First-principles data

When the loss of adsorbed cyclo[CH₂CHCHCHCHCH] from adsorbed Ir(cyclo[CH₂CHCHCHCHCH])(MeCp), leaving adsorbed Ir(MeCp), on Ir(100) is calculated with harmonic transition-state theory on r2SCAN+rVV10//rev-vdW-DF2 (remark: the same calculation in rev-vdW-DF2 missed its lab check on barriers; a bond is so stretched that an adsorbate may be little more than its pieces; an adsorbate's ring lies on the surface, and has nearly left its metal; the barrier may be too low, as DFT didn't follow the whole path), the log10 of the forward rate constant in s⁻¹ (200 °C) is 7.9, the log10 of the forward rate constant in s⁻¹ (300 °C) is 8.7 and the log10 of the forward rate constant in s⁻¹ (400 °C) is 9.3. We ran harmonic transition-state theory on RPBE//rev-vdW-DF2 on SiH(CH₃)₃(a) → Si(CH₃)₃(a) + H(a) on the Ru(0001) surface with a preadsorbed oxygen density of 9.8 atoms/nm² (slab cell with a surface area of 1.02 nm²) (remark: may be too fast, as any rise to the separated fragments isn't counted) and found that its log10 of the forward rate constant in s⁻¹ (200 °C) is 6.5, its log10 of the forward rate constant in s⁻¹ (300 °C) is 7.5 and its log10 of the forward rate constant in s⁻¹ (400 °C) is 8.1.